Computed values

r2SCAN run on SrCaAu2Ge2 (P-3m1) finished: average Sr Bader charge = 1.44 e, average Ca Bader charge = 1.46 e, average Au Bader charge = -1.07 e, average Ge Bader charge = -0.38 e
r²SCAN+rVV10 run on Ba3Si4As6 (P2_1/m) finished: average Ba Bader charge = 1.37 e, average Si Bader charge = 0.92 e, average As Bader charge = -1.30 e
r²SCAN+U run on Zn2WMoO6 (P2_1/c) finished: average Zn Bader charge = 1.35 e, average W Bader charge = 2.87 e, average Mo Bader charge = 2.01 e, average O Bader charge = -1.26 e
r²SCAN+U run on LiUCl5 (C2/c) finished: average Li Bader charge = 0.91 e, average U Bader charge = 2.46 e, average Cl Bader charge = -0.67 e
r2SCAN run on Ag2Cr2GeS6 (C2/m) finished: average Ag Bader charge = 0.41 e, average Cr Bader charge = 1.42 e, average Ge Bader charge = 1.45 e, average S Bader charge = -0.85 e
r2SCAN run on PtAu8 (I4/mmm) finished: average Pt Bader charge = -0.11 e, average Au Bader charge = 0.01 e
r²SCAN+rVV10 run on C12H15ClN4O8 (P-1) finished: average C Bader charge = 0.32 e, average H Bader charge = 0.12 e, average O Bader charge = -0.67 e, average N Bader charge = -0.02 e, average Cl Bader charge = -0.30 e
r2SCAN run on Ti2CrB2 (P4/mbm) finished: average Ti Bader charge = 1.42 e, average Cr Bader charge = 0.06 e, average B Bader charge = -1.45 e
r2SCAN run on TiMnRu2 (Fm-3m) finished: average Ti Bader charge = 1.45 e, average Mn Bader charge = 0.64 e, average Ru Bader charge = -1.05 e
r2SCAN run on La8Ti (I4/mmm) finished: average La Bader charge = 0.11 e, average Ti Bader charge = -0.88 e
r2SCAN run on Sr2PtCu3Ge4 (P-4m2) finished: average Sr Bader charge = 1.39 e, average Pt Bader charge = -1.04 e, average Cu Bader charge = -0.21 e, average Ge Bader charge = -0.27 e
r2SCAN run on FePd2Au3 (P-1) finished: average Fe Bader charge = 0.85 e, average Pd Bader charge = -0.09 e, average Au Bader charge = -0.22 e
r2SCAN run on Y3Au4Zn2 (Amm2) finished: average Y Bader charge = 1.78 e, average Au Bader charge = -1.36 e, average Zn Bader charge = 0.04 e
r2SCAN run on Ti5Fe4Ag (P4/mmm) finished: average Ti Bader charge = 1.23 e, average Fe Bader charge = -1.30 e, average Ag Bader charge = -0.96 e
r2SCAN run on chursinite (Hg3AsO4) finished: average Hg Bader charge = 0.63 e, average As Bader charge = 2.79 e, average O Bader charge = -1.17 e
r2SCAN run on ScIn5 (Cmmm) finished: average Sc Bader charge = 1.38 e, average In Bader charge = -0.28 e